First-principles data

crystal	symmetry	case	theory	remark	result
ZnV2O6 (zinc metavanadate)	C2	neutral oxygen vacancy (site 2 of 3), 36-atom host supercell	r²SCAN	-	net spin moment of the cell 2 μB; largest spin moment on one atom 0.654 μB
Ga2AlNP2	Cm	-	PBE	-	lowest optical phonon at the zone centre (negative if imaginary) 111.4 cm⁻¹
InGaTe2	R-3m	(11-20) surface plane, 4.2 Å thick layer	RPBE	doubtful: it includes the strain energy of another functional's geometry	surface energy -0.11 J/m2
B5P3As2	R3m	neutral interstitial lithium, 40 atoms per supercell, pure elements as reference	rev-vdW-DF2	-	formation energy 1.76 eV